r2SCAN predicts that CsCuClI (space group Cmcm) (remark: doubtful) has a direction-averaged hole mass m_h (harmonic mean) of 1.718 m_e.